Co3WN5 in I4/mmm was studied in DFT-r2SCAN, where its E_form equals 0.11 eV/atom. In2WO6 in P321 was studied in DFT-HSE06, where its calculated bandgap energy equals 4.24 eV. Within r2SCAN+rVV10, Mg3O2(SeO3) in Pnma is found to have an E_form of -2.28 eV/atom. CsMnAs in P4/nmm was studied in HSE06 fit to orders, Monte Carlo (remark: classical, and 408 K with the quantum factor), where its T_N from exchange constants fitted to HSE06 energies of spin configurations equals 291 K.